formula  space group  system  theory  remark  result  lab value
monoclinic Dy3BiO3  #12  -  r2SCAN+rVV10  -  atomic volume 19 Å³/atom  -
triclinic SrWN3  #1  -  r2SCAN+rVV10  -  E_form -0.9 eV atom⁻¹  -
orthorhombic KAlSb4  #62  (103) slab  r2SCAN+rVV10  perhaps lowered by a distortion  surface energy per unit area 0.6 J m-2  -
rhombohedral Sc2BiAs  #166  -  r2SCAN+rVV10  -  E_form -1.2 eV atom⁻¹  -
cubic Al5Se8  #216  -  r²SCAN  -  E_form -0.9 eV atom⁻¹  -
monoclinic In2TeS2  #9  -  r2SCAN+rVV10  -  E_form -0.6 eV atom⁻¹  -
trigonal MgZn4Se5  #156  -  r2SCAN+rVV10  -  highest principal lattice thermal conductivity (LTC) at room temperature from an r2SCAN phonon BTE calculation 13.95 W/(m·K)  -
GeSiTe3  C2/m  -  r2SCAN+rVV10  -  largest principal effective mass of holes 3.93 m₀; energy separation between the highest and second-highest valence bands at the VBM k-point 0.68 eV; smallest separation ΔE_min to the next band for near-edge hole states 0.58 eV; absolute VBM offset between spin channels 0.00 eV  -
orthorhombic yttrium pentaphosphate  -  -  HSE06  -  theoretical min. direct gap 7.69 eV  -
monoclinic Ca5Au4  #14  -  r2SCAN+rVV10  -  spectral bandwidth of optical hyperbolicity 0.00 eV; metric chroma (C*) 10; lightness L* 88; a* -5; CIELAB yellow-blue coordinate b* 9; minimum plasma energy over polarizations 2.59 eV  -
tetragonal YLF  #88  spin-restricted  r2SCAN+U  -  theoretical energy band gap 8.9 eV  LiYF4 (scheelite, I41/a): band gap = 10.0 eV
orthorhombic YPdAu2  #59  -  r²SCAN  -  shear elastic modulus 41 GPa; E-modulus 111 GPa  -
orthorhombic nickel monophosphide  #61  -  r2SCAN+rVV10  -  ratio of the second-largest to the largest principal plasma energy 0.86; solar absorption efficiency of a flat surface 44 %; light transmittance τ_v of a layer of thickness 10 nm under daylight illumination 23 %; −ε_1/ε_2 at 633 nm 0.00; reflectivity at 633 nm 54 %; ΔR between polarizations at 633 nm 9 points  -
tetragonal HgBeSi2N4  #82  (100) slab  r²SCAN  -  surface energy per unit area 1.6 J m-2  -
orthorhombic Ru5CuAl6  #71  -  r²SCAN  -  atomic volume 13 Å³/atom  -
monoclinic MgZn2Se3  #9  -  AMSET without the carriers' screening of phonons (r2SCAN's bands fitted to HSE06's, with spin-orbit coupling)  -  AMSET electron drift mobility at T = 900 K 61 cm2/V·s; maximum n-type power factor at 900 K (AMSET) 4.5 μW/(cm K²); n-type Seebeck coefficient S (10¹⁹ cm⁻³, 900 K, AMSET) -217 uV/K; zT_max (n-type, 900 K, assumed κ_lat) 0.32; AMSET-calculated n-type mobility at 900 K along the axis with the second-highest mobility 60 cm2/V·s; inverse electron lifetime due to polar phonons in the impurity-free crystal at 900 K 149.0 per ps  -